Simulation summary

CoRhS3 [R-3] / HSE06, on r²SCAN's cells / HSE06 bandgap pressure coefficient dE_g/dP: -8.3 meV per GPa / HSE06 bandgap deformation potential dE_g/dlnV: 1.22 eV